Hf2Ti2SSe7 in P3m1, neutral sulfur on the selenium site (site 5 of 7), 36-atom cell
functional: LDA
density of states within about 0.4 eV of the Fermi energy: 0.289 states/eV per atom

(10-10) RhCo surface in P-3m1, 6.8 Å film
functional: PBEsol
density of states within about 0.2 eV of the Fermi energy: 1.500 states/eV per atom
spin polarization around the Fermi energy: -26.96 %
largest local magnetic moment (spin contribution): 1.860 Bohr magnetons

Ti3MoCo2Si3 in Amm2
functional: HSE06
density of states within about 0.2 eV of the Fermi energy: 0.369 states/eV per atom

FeNi5 in P4/mmm
functional: r²SCAN+rVV10
density of states within about 0.2 eV of the Fermi energy: 0.938 states/eV per atom
spin polarization around the Fermi energy: -72.21 %
largest local magnetic moment (spin contribution): 2.950 Bohr magnetons

Zr2MoB6 in P6/mmm, (10-10) surface, 18.6 Å film
functional: LDA
density of states within about 0.2 eV of the Fermi energy: 0.427 states/eV per atom

dihafnium sulfide (Hf2S) in P63/mmc, (11-20)-oriented surface, 6.7 Å film
functional: HSE06
WF: 3.36 eV

(110) Fr2KAlCl6 surface in Fm-3m, 11.2 Å film
functional: r2SCAN
average distance from each atom to its closest neighbor: 2.660 Å
extent of the slab's atomic coordinates along the surface normal: 10.69 Å
shortest interatomic distance: 2.247 Å

(010) K3LaF6 surface in C2/m, 10.0 Å film
functional: HISS+SOC
electron affinity (EA): 1.58 eV

spinel nickel orthogermanate, lithium substituting for nickel, 1 in 8
functional: r²SCAN+rVV10
total magnetic moment per cell: 13 Bohr magnetons
largest local magnetic moment (spin contribution): 1.644 Bohr magnetons

TaSn2S3Se3 in P3m1, neutral tantalum vacancy, 36-atom cell, from the pure elements
functional: LDA
remark: doubtful: it includes the strain energy of another functional's geometry
ΔEf: 3.21 eV

Hf5Ru4Co in P4/mmm
functional: HSE06
calculated electronic band gap: 0.00 eV

TaPtAl in F-43m, neutral Al-on-Pt antisite, 24-atom cell
functional: LDA
remark: doubtful: the moment doesn't fit the electron count, so bands are partly filled on this k-mesh
calculated widest band gap in the vicinity of the Fermi level: 0.382 eV
calculated highest occupied to lowest unoccupied eigenvalue gap: 0.000 eV